DFT results

When Sr4CuTi3O12 (space group Im-3m, No. 229) is calculated with r2SCAN meta-GGA, the Drude plasma frequency is 1.93 eV, the √⟨v_F²⟩ is 2.36 ×10⁵ m/s, the ρ_0λ product is 38.0 ×10⁻¹⁶ Ω m² and the charge-current spin polarization P_j is 65 %. When thiospinel Co2MnS4 is calculated with r2SCAN meta-GGA, the average manganese spin moment with its induced spin polarisation included is 4.87 μB.